Computed values

| Crystal | Functional | Remark | Result |
|---|---|---|---|
| Ge(111) with a BeSiN2(010) overlayer | r²SCAN+rVV10 | - | work of separation 1.31 J/m²; shortest distance across 1.96 Å; interface dipole 0.26 eV |
| TiO2(100) [P4_2/mnm] with an ErAs(100) overlayer | r²SCAN+rVV10 | this method failed a lab check: work of separation | work of separation 0.67 J/m² |
| CaCd2As2(0001) with an Y2BiO2(103) overlayer | r²SCAN+rVV10 | this method failed a lab check: work of separation | work of separation 0.92 J/m² |
| ZnP2(001) with an YZn(100) overlayer | r²SCAN+rVV10 | this method failed a lab check: work of separation | work of separation 2.08 J/m² |
| Ca3Ti2O7(100) with a Mg2Si(111) overlayer | r²SCAN+rVV10 | - | work of separation 1.27 J/m²; shortest distance across 1.99 Å; interface dipole 1.62 eV |
| F-43m BeTe(110) on F-43m SiGe(110), fit 2 | r²SCAN+rVV10 | - | work of separation 1.13 J/m²; shortest distance across 2.23 Å; interface dipole -0.49 eV |
| hexagonal GaN(11-20) with a trigonal Si3N4(10-10) overlayer | r²SCAN+rVV10 | - | work of separation 2.42 J/m²; shortest distance across 1.83 Å; interface dipole 2.17 eV |
| rhombohedral GeTe(11-20) with a BeSe(110) overlayer | r²SCAN+rVV10 | - | work of separation 0.22 J/m²; shortest distance across 2.66 Å; interface dipole 0.25 eV |
| P-3m1 La2O3(0001) on C2/m MgMoO4(110) | r²SCAN+rVV10 | - | work of separation 0.98 J/m²; shortest distance across 1.97 Å; interface dipole -0.25 eV |
| Pm-3m YPd3(100) on Pnnm InS(100) | r²SCAN+rVV10 | this method failed a lab check: work of separation | work of separation 1.80 J/m² |
| F-43m GaSb(110) on P42/nmc ZrO2(100) | r²SCAN+rVV10 | - | work of separation 0.79 J/m²; shortest distance across 1.82 Å; interface dipole 1.42 eV |
| Mg(0001) coating on Nb-terminated NbB2(0001) | r²SCAN+rVV10 | - | work of separation 3.03 J/m²; work of adhesion (at most twice the metal's surface energy) 1.33 J/m²; contact angle 0 degrees; spacing 2.44 Å |
| FeAs2(010) with a Nb3Te4(10-10) overlayer | r²SCAN+rVV10 | this method failed a lab check: work of separation | work of separation 1.02 J/m² |
| Rh(111) coating on N-terminated tungsten carbide-structured TaN(10−12) | r²SCAN+rVV10 | this method failed its lab check | work of separation 2.91 J/m²; work of adhesion (at most twice the metal's surface energy) 2.91 J/m²; contact angle 85 degrees |
| RbCaF3(100) with an AuSn(10-11) overlayer | r²SCAN+rVV10 | this method failed a lab check: work of separation | work of separation 0.45 J/m² |
| Na3AgO2(001) with an InGa3N4(010) [wurtzite (11-20)] overlayer | r²SCAN+rVV10 | - | work of separation 1.51 J/m²; shortest distance across 1.93 Å; interface dipole 3.36 eV |